| Crystal | Symmetry | System | Functional | Remark | Result |
|---|---|---|---|---|---|
| SrCa2Te3 | Immm | substitutional I impurity at the Te site, 4j site at (0.5, 0, 0.17) | HSE | further charges may be stable | (1+/0) charge transition level above the VBM 2.29 eV; donor ionization energy (1+/0) 0.04 eV |
| pyrochlore yttrium pyrogermanate | - | substitutional F impurity at the O site, 48f site at (0.42, 0.12, 0.12) | r²SCAN with HSE06 band edges | further charges may be stable | no. of unpaired e⁻ (charge +1) 0.00; no. of unpaired e⁻ (charge 0) 1 |
| ZrGe0.75Si0.25O4 | I41/a | random substitutional alloy | r²SCAN | - | mixing enthalpy 3.0 meV atom⁻¹; enthalpic interaction parameter 0.096 eV per shared site; density 5.81 g/cm^3; volume in excess of the Vegard's law prediction 0.0 % |
| DyAgPb (10-10) | P63mc | top layer AgPb, then 2 Dy | r²SCAN | - | mean in-plane tensile surface stress 1.4 N/m |
| D022 VPd3 | I4/mmm | Pd interstitial migration, path: the easiest | r²SCAN on a learned potential's paths | - | E_mig 0.30 eV |
| ScPSe3S | P-1 | native Se interstitial | r²SCAN+rVV10 with HSE06 band edges | further charges may be stable | no. of unpaired e⁻ (charge +2) 0.00; no. of unpaired e⁻ (charge +1) 1; no. of unpaired e⁻ (charge 0) 0.00 |
| lanthanum pentaphosphide (LaP5) | P21/m | (010) slab, top layer P, then half a plane of P, half a plane of P, P and La2P2 | r²SCAN | - | energy of the lowest unoccupied surface state below the CBM 0.10 eV; mean in-plane tensile surface stress 2.0 N/m |
| BaAg2SnSe4 (001) | I222 | top layer AgSe2, then BaSn | r²SCAN+rVV10 | - | out-of-plane displacement of outer selenium atoms (positive away from the slab centre) 0.04 Å; out-of-plane displacement of outer silver atoms (positive away from the slab centre) -0.23 Å |
| Ca3MnFe2O8 (100) | P21 | top layer half a plane of O, then O, from the bulk band edges | HSE | - | valence band maximum below the vacuum level 6.76 eV |
| m-hafnium oxide | - | pair made of a substitutional Ca impurity at the Hf site and a vacancy on the O sublattice | r²SCAN | the host may rearrange around Ca_Hf–v_O(+2); a lower state of Ca_Hf–v_O(+2) may be missing | metastable (2+/1+) charge transition level above the VBM 0.05 eV |
| cubic yttrium oxide | - | substitutional Al impurity at the Y site, 8a site at (0, 0, 0) | r²SCAN with HSE06 band edges | further charges may be stable | 300 K emission peak width (FWHM) for capture of a CBM electron by the +1 charge state 0.73 eV |
| Pr3AsS5Cl2 | Cc | - | r²SCAN | 4f levels left out | energy above the hull (EAH) 0.0 meV atom⁻¹; density 4.46 g/cm^3 |
| PdSe2O5 (110) | C2/c | top layer SeO, then 2 O, from the bulk band edges | r²SCAN+rVV10 | - | conduction band minimum below the vacuum level 4.00 eV |
| spinel zinc gallate | Fd-3m | native O interstitial | HSE | further charges may be stable | (1+/0) charge transition level above the VBM 1.22 eV; donor ionization energy (1+/0) 3.18 eV; acceptor ionization energy (0/1-) 4.24 eV; (0/1-) charge transition level below the CBM 0.16 eV; (1-/2-) charge transition level above the VBM 4.26 eV; (1-/2-) charge transition level below the CBM 0.14 eV |
| Ru2HfSi | Fm-3m | substitutional Ga impurity at the Si site, growth conditions giving the lowest defect formation energy | r²SCAN with HSE06 band edges | Its formation energy is below zero at every Fermi level, so either the crystal takes up this defect in bulk, or a competing phase that would limit it isn't listed | defect formation energy ΔH_D,q (q = 0, E_F = E_V) -0.66 eV; defect formation energy ΔH_D,q (q = -1, E_F = E_V) -0.65 eV |
| indium phosphide (InP) | - | Hf interstitial migration, zinc-blende, net charge +4 | CCSD(T) embedded in RPA+ | - | 3D migration barrier 2.55 eV |
| ZnPt2AuO6 (010) | Cmmm | top layer half a plane of ZnAu, then 2 O | r²SCAN | - | work function 4.10 eV |
| ZnSiAsP | Cc | substitutional Dy impurity at the Zn site | HSE | 4f levels left out | (1+/0) charge transition level above the VBM 1.77 eV; donor ionization energy (1+/0) 0.04 eV |
| pentafluorophenylsilver (AgC6F5) | Cmcm | substitutional Cl impurity at the F site, 8g site at (0.24, 0.4, 0.25) | r²SCAN+rVV10 with HSE06 band edges | further charges may be stable | (0/2-) charge transition level above the VBM 3.91 eV; (0/2-) charge transition level below the CBM 0.08 eV |
| InAlAs2 | R3m | (11-20) surface, ending in InAlAs2 over InAlAs2, from the bulk band edges | r²SCAN+rVV10 | - | conduction band minimum below the vacuum level 4.03 eV |
| Sc9Te2 (010) | Cmc21 | top layer 2 Te, then Sc (out of 3 Sc) and Sc | r²SCAN | - | work function 3.51 eV |
| MgTa2O6 | Pbcn | interstitial Ta | HSE | further charges may be stable | (2+/1+) charge transition level above the VBM 4.57 eV; (2+/1+) charge transition level below the CBM 1.19 eV; (1+/1-) charge transition level above the VBM 4.83 eV; (1+/1-) charge transition level below the CBM 0.92 eV; (1-/2-) charge transition level above the VBM 5.22 eV; (1-/2-) charge transition level below the CBM 0.54 eV |
| alpha-strontium metasilicate | - | vacancy on the O sublattice, 8f site at (0.22, 0.41, 0.38) | r²SCAN with HSE06 band edges | further charges may be stable | (2+/1+) charge transition level above the VBM 1.52 eV; (2+/1+) charge transition level below the CBM 4.90 eV; (1+/0) charge transition level above the VBM 2.94 eV; donor ionization energy (1+/0) 3.48 eV |
| Hg4CdTeSe4 (101) | I-4m2 | top layer Hg, then Se and Hg and, on the other side, top layer Te, then Hg | r²SCAN+rVV10 | - | average surface formation energy 0.37 J/m²; directionally averaged mean tensile surface stress f 0.3 N/m |